With r²SCAN+rVV10, we obtain for C6H12CuN2O8 (#43) a number of electrons in occupied 2p states per C atom of 2.2, an occupied C 2p band center relative to the valence band maximum of -6.20 eV, a number of electrons in occupied 2p states per O atom of 4.7 and an occupied O 2p band center relative to the valence band maximum of -4.01 eV.
Calculations on Sn3Pd4La2Sb (#115) with r²SCAN yield a number of electrons in occupied 5s states per Sn atom of 1.4, an occupied Sn 5s band center relative to the Fermi level of -7.65 eV, a number of electrons in occupied 5p states per Sn atom of 2.7, an occupied Sn 5p band center relative to the Fermi level of -2.82 eV, a number of electrons in occupied 5s states per Sb atom of 1.6 and an occupied Sb 5s band center relative to the Fermi level of -9.98 eV.
Calculations on Sc4FeRu3 (I4/mmm) with r²SCAN yield a number of electrons in occupied 3d states per Sc atom of 1.8, an occupied Sc 3d band center relative to the Fermi level of -1.85 eV, a number of electrons in occupied 3d states per Fe atom of 6.6, an occupied Fe 3d band center relative to the Fermi level of -2.58 eV, a number of electrons in occupied 4d states per Ru atom of 7.6 and an occupied Ru 4d band center relative to the Fermi level of -1.81 eV.
With r²SCAN, we obtain for CuPdScSi2 (#119) a number of electrons in occupied 3d states per Sc atom of 1.9, an occupied Sc 3d band center relative to the Fermi level of -2.05 eV, a number of electrons in occupied 4d states per Pd atom of 9.3, an occupied Pd 4d band center relative to the Fermi level of -4.26 eV, a number of electrons in occupied 3d states per Cu atom of 9.7 and an occupied Cu 3d band center relative to the Fermi level of -3.64 eV.